Simulation summary

[r2SCAN+U] Mn3SiO8 (space group #71): crystal density = 5.00 g/cm³, energy above the convex hull of competing phases = 44 meV atom⁻¹